{"formula": "C24H16Cl4Hg2N6", "sg": "P-1", "xc": "r²SCAN+rVV10", "CBM effective mass [m₀]": 4.70}
{"formula": "double perovskite LiNd2IrO6", "xc": "DFT-r2SCAN", "CBM effective mass [m₀]": 4.80}
{"formula": "Li3 Mn2 S6 U1", "sg": "C2/m", "xc": "DFT-r2SCAN", "CBM effective mass [m₀]": 14.00}
{"formula": "Rb1 S3 Te1", "sg": "P-1", "xc": "r²SCAN+rVV10", "CBM effective mass [m₀]": 0.59}
{"formula": "B2 Na1 O5 Sc1", "sg": "P2_1/c", "xc": "DFT-r2SCAN", "CBM effective mass [m₀]": 9.80}
{"formula": "Fr1 Hg1 Po1", "sg": "Immm", "xc": "r²SCAN+rVV10", "CBM effective mass [m₀]": 0.11}
{"formula": "BaAg2GeSe2S2", "sg": "C2", "xc": "r²SCAN+rVV10", "CBM effective mass [m₀]": 0.36}
{"formula": "Li4 N3 Ta1", "sg": "Ibca", "xc": "DFT-r2SCAN", "CBM effective mass [m₀]": 1.10}
{"formula": "Ba1 Co4 O12 Sr3", "sg": "P1", "xc": "r²SCAN+U", "CBM effective mass [m₀]": 10.00}
{"formula": "hafnium diphosphate", "sg": "Pa-3", "xc": "DFT-r2SCAN", "CBM effective mass [m₀]": 1.10}
{"formula": "FrCeCl5", "sg": "Immm", "xc": "r²SCAN+U", "CBM effective mass [m₀]": 49.00}
{"formula": "NASICON-type CsHf2(PO4)3", "xc": "DFT-r2SCAN", "CBM effective mass [m₀]": 3.00}
{"formula": "TlCaHfF7", "sg": "Cmcm", "xc": "DFT-r2SCAN", "CBM effective mass [m₀]": 1.10}
{"formula": "C24H30N2O6", "sg": "P1", "xc": "r²SCAN+rVV10", "CBM effective mass [m₀]": 7.90}
{"formula": "Rb3CeP2Se8", "sg": "P21/c", "xc": "r²SCAN+rVV10", "CBM effective mass [m₀]": 7.20}
{"formula": "Bi2 Na3 Np1 Te6", "sg": "C2/m", "xc": "r²SCAN+rVV10", "CBM effective mass [m₀]": 0.90}